PBEsol gives a neutral Ge-on-As antisite in a sheet of GeAsSe (24-atom cell) a net spin magnetic moment per cell of 1 Bohr magnetons and a maximum site-projected spin moment of 0.198 Bohr magnetons.